First-principles data

| compound | symmetry | system | method | remark | result |
|---|---|---|---|---|---|
| decomposition CNH2* → CNH* + H* over Si-terminated PtSi(011), indexed with b < a < c | - | - | harmonic transition-state theory on r2SCAN+rVV10//rev-vdW-DF2 | the same calculation in rev-vdW-DF2 missed its lab check on barriers; the surface itself rearranges | base-10 logarithm of the forward reaction rate constant in s⁻¹ at 200 °C 4.5; base-10 logarithm of the forward reaction rate constant in s⁻¹ at 300 °C 6.1; base-10 logarithm of the forward reaction rate constant in s⁻¹ at 400 °C 7.2 |
| HfN | Fm-3m | F trapped at a vacancy of Hf, F next to 3 Hf and 4 N | PBEsol on rescaled r2SCAN geometries | not checked against measurements | interstitial F–vacancy binding energy without zero-point correction (positive = attractive) 1.63 eV; F–vacancy binding energy (relative to interstitial F, positive for attraction, with r2SCAN ZPE correction) 1.65 eV |
| gaseous TaCl5(NH3) | - | name: amminepentachlorotantalum | ωB97M-V//ωB97X-D3(BJ) | - | contribution of tantalum 5d atomic orbitals to the molecular orbital holding the excess electron in the relaxed anion 68 %; contribution of chlorine 3p atomic orbitals to the molecular orbital holding the excess electron in the relaxed anion 23 %; proportion of the additional electron's orbital in the relaxed negative ion not described by the free atoms' occupied shells 7 %; root-mean-square orbital radius r_rms of the excess electron (relaxed anion) 1.7 angstrom |
| amorphous SiO2 with 4.1 OH per nm² | - | MoO2Cl2 adsorbed on a full inhibitor layer of butyltrihydroxysilane (bound by Si(nBu)(OH)3 + H* → SiC4H11O2* + H2O; 2.8 per nm²), less one molecule per cell,, 1.45 nm² cell | optB88-vdW//r2SCAN+rVV10 | not checked against measurements; one patch of a glass that a learned potential made; the slab has a lower form | E_ads of the molecule (negative = bound) -1.04 eV |
| adsorbate-free Ru (0001) facet | - | Cl atom (bonded to Mo, and to 2 Ru of the surface; one of 2 alike) of intact adsorbed MoCl5, adsorption density 0.99 nm⁻² | r2SCAN+rVV10 | - | length of the Cl–Mo bond 2.59 angstrom; minimum Cl–Ru bond distance to the substrate 2.47 angstrom; longest Cl–Ru bond length to the surface 2.55 angstrom; z − z(top heavy atom of the adsorbate-free surface) 2.1 angstrom |
| vacuum-separated ZrO2 (-111) slab containing 5 cation layers and constructed from the monoclinic structure (space group P21/c) | - | each face losing 1 O per 44 Å² and gaining 2 F for every O lost | r2SCAN+rVV10 | not checked against measurements | mean cation–O bond length for 4-coordinate O at the surface 2.19 angstrom; Bader partial charge averaged over surface oxygen atoms bridging 4 cations -1.35 e |
| amorphous HfO2 with 6.7 OH per nm², carrying the product of O-H* + Ru(EtCp)2 → O-Ru(EtCp)* + EtCpH | - | reaction Ru(EtCp)* + H2 → RuH(EtCp)* + H* (with that H on an atom that held the fragment), 1.19 nm² cell, gas at 10 Pa | transition-state theory on HSE06-D3(BJ)//r2SCAN+rVV10 | not checked against measurements; one patch of a glass that a learned potential made; the adsorbed molecule has a nearly broken bond; the reference surface relaxed to a lower form; with estimated vibrations | log10 k_fwd (k_fwd in s⁻¹, adsorbed reactant) at 250 °C 6.7 |
| aniline adsorbed on AlN(0001), with NH2 on three in four of the top Al atoms and NH3 on the rest | - | molecular adsorbate, areal density 1.00 nm⁻² | RPBE-D3//r2SCAN+rVV10 | not checked against measurements; the slab has an unscreened polarization field | adsorbate binding energy Eb (more negative = stronger binding) -0.66 eV |
| bare W(110) | - | reaction [C2H3O2]* + WCl5 → Cl* + [C2H3O2]WCl4* at a full inhibitor layer of acetic acid (bound by AcOH → C2H3O2* + ½ H2; 7.4 per nm²), 1.48 nm² cell | rev-vdW-DF2//r2SCAN+rVV10 | not checked against measurements; from a constrained structure, not a true saddle | apparent activation energy relative to the separated reactants 3.17 eV |
| zircon-type HfSiO4 | - | oxygen–silicon divacancy, charge -3, spin 1/2, about Cs symmetry, nucleus: Hf with 7 O at 1.98 to 2.37 Å, 3.64 Å from the atom with the most spin | PBEsol on HSE06 geometries | hardly checked against measurements for such a metal; the orbital term is left out, and may be large; the isotropic part lacks core polarization | isotropic hyperfine coupling constant of ¹⁷⁷Hf 115 MHz; dipolar ¹⁷⁷Hf hyperfine coupling constant T (A∥ = a_iso + 2T) 8.46 MHz |
| pseudomorphic Nb film on Al(111) | - | - | r2SCAN+rVV10 | this method missed its lab check on wetting | layer 1 addition energy per atom, relative to the equilibrium bulk metal (negative: wets) 0.71 eV; per-atom energy of added monolayer 2 with the unstrained bulk metal as zero 0.13 eV; per-atom energy of added monolayer 3 with the unstrained bulk metal as zero 0.21 eV; Δγ = (EML/sub − E_sub − N E_bulk)/A 1.65 J m-2; Eb per atom at 1 ML vs. free atoms (positive = bound) 6.05 eV; overlayer-to-subsurface energy difference per atom, E_sub − E_surf, for the first ML capped by one substrate layer -0.93 eV |
| the reaction Ir(MeCp)(chd)* + O* → Ir(cyclo[C(CH2)CHCHCHCH])(chd)* + OH* on Ir(111) precovered with 7.4 O per nm² | - | 1.61 nm² cell, chd: 1,3-cyclohexadiene | rev-vdW-DF2 | this method missed its lab check on clean surfaces' barriers; an adsorbed state may be short-lived | ETS − EIS, with the reactants adsorbed separately as the initial state 1.13 eV |
| the reaction SiCl3CH3* → SiCl2CH3* + Cl* on Si-terminated TaSi2(10-12) | - | - | RPBE//rev-vdW-DF2 | the reactant is unbound in this method, so this means little | activation energy (Ea) relative to the adsorbed reactant state 0.89 eV |
| the 180° domain wall on (10-10) in wurtzite MgS | - | the zigzag inversion boundary IDB*, at -3% biaxial strain across the polar axis | LDA on r2SCAN+rVV10 geometries | not checked against measurements | domain wall energy density 113.1 mJ/m²; Peierls barrier of the domain wall per unit area 266.0 mJ/m² |
| aqueous cleavage of the B-O bond of [B(OH)3-OSiH3]⁻ (a cluster model of borosilicate glass) by water | - | 3 further explicit waters, in pure water, dissociative path | DLPNO-CCSD(T)/CBS//B3LYP-D4 plus ωB97M-V/SMD solvation | this method missed its lab check | activation free energy at 25 °C (largest rise from the reactants or any earlier minimum) 45.2 kJ mol⁻¹; log10 of the per-bond transition state theory rate in s⁻¹ at 25 °C in pure H2O 4.9 |
| reaction IrOBr2⁺(g) → IrBr2(g) + O⁺(g) | - | - | ωB97M-V//ωB97X-D3(BJ) | not checked against measurements | D(0 K) 8.33 eV |
| a free-standing (100) film of 4 cation layers cut from rutile (P42/mnm) GeO2 | - | bare | HSE06 on r2SCAN+rVV10 geometries | not checked against measurements; the k-mesh can miss a band edge | energy from the valence band maximum to the vacuum level (average of both surfaces) 9.78 eV; EA (average of both surfaces) 5.58 eV; calculated band gap (counting any surface states) 4.20 eV |
| Re⁺ + OH⁻ ion-pair channel in electron collisions with gas-phase Re(OH) | - | - | B2GP-PLYP-D3(BJ)//ωB97X-D3(BJ) | not checked against measurements; includes a large, rough spin-orbit shift | thermochemical onset at 0 K 9.66 eV |
| HF2⁻-mediated Si–Si scission of SiH2(OH)-Si(SiH3)2GeH3 (a cluster representing SiGe) in aqueous medium | - | plus 3 explicit H2O, etchant conc. 1 M, proceeding associatively | ωB97M-V/SMD//B3LYP-D4 | this method missed its lab check | ΔG(separated reactants → reactant complex) at 25 °C 20.9 kJ mol⁻¹; ΔG of the first intermediate (adduct) vs. separated reactants at 25 °C 60.1 kJ mol⁻¹; Gibbs energy of the second transition state relative to the separated reactants (Si-F forms, Si-O breaks and H transfer, 25 °C) 73.3 kJ/mol; G_rel of intermediate 2 (adduct, 25 °C, reference: reactants at infinite separation) 16.6 kJ mol⁻¹; Gibbs energy of the third transition state relative to the separated reactants (Si-Si breaks and H transfer, 25 °C) 49.9 kJ/mol; free-energy change for forming the third intermediate (cleaved bond, new group at the reaction centre) from the separated reactants at 25 °C 17.2 kJ mol⁻¹ |
| intermediate that forms as H3PO4 cleaves the Si–N bond of an aqueous Si(NH2)3-N(CH3)2 cluster representing SiCN | - | 3 further explicit waters, etchant at 1 mol/L, associative path; at this point: adduct | B3LYP-D4/C-PCM | - | length of the Si–N bond to the leaving group 2.009 angstrom; Si–O bond distance (new bond) 1.671 angstrom; angle subtended at the central atom by the added group and the leaving group 87 deg |
| Si(111) covered by 1 ML H (one per top Si atom) | - | etch step (*Si)3SiH + H2(g) → (*Si)2SiH2 + *SiH (H2 breaking the Si-Si back bond), surface unit cell of 1.15 nm² | HSE06-D3(BJ)//r2SCAN+rVV10 | not checked against measurements | E_ads before reaction (negative = bound) -0.04 eV; reaction energy from the separated reactants to the product 0.81 eV |
| gaseous triethylaluminium (AlEt3) | - | C atom (bonded to 2 H, C and Al; one of 3 alike), in the isolated-molecule limit | HSE06 ΔSCF on r2SCAN+rVV10 geometries | its lab check passed, but lacked some of these elements | C 1s ionization potential (IP, relative to vacuum, aligned to one experimental line) 289.39 eV; ΔBE(C 1s) vs. gas-phase CH4 (reference C bonded to 4 H) -1.45 eV |
| amorphous Al2O3 with 7.2 OH per 100 Å² of surface | - | reaction [C2F3O2]* + Mo(CO)6 → [C2F3O2]Mo(CO)5* + CO at a full inhibitor layer of CF3COOH (bound by CF3COOH + OH* → C2O2F3* + H2O; 3.6 per nm²), 1.11 nm² surface unit cell | r2SCAN+rVV10 | not checked against measurements; an unconfirmed saddle; one patch of a glass that a learned potential made; the slab has a lower form | apparent activation energy relative to the separated reactants 0.94 eV; Ea from the adsorbed state 1.57 eV |
| Si-terminated bare CoSi2(111) surface (outermost trilayer Si-Co-Si) | - | C atom (in C2H5Al; bonded to 2 H, C and Al) of reacted AlEt3 (split into C2H5Al (on Co and Si) and 2 × C2H5 (on Si)), adsorption density 0.91 nm⁻² | r2SCAN on r2SCAN+rVV10 geometries | other products may be lower | net Bader charge of the carbon atom in the ground state -0.62 e; Bader charge on core-ionised C, counting the hole's positive charge -1.31 e; gain in QTAIM electron population of the adsorbate due to the core hole (exaggerates the charge transfer) 0.54 |